Calculated properties

formula; space group; theory; volume [A^3/atom]
Al2In3NAs4; Cm; HSE06 hybrid DFT; 23.0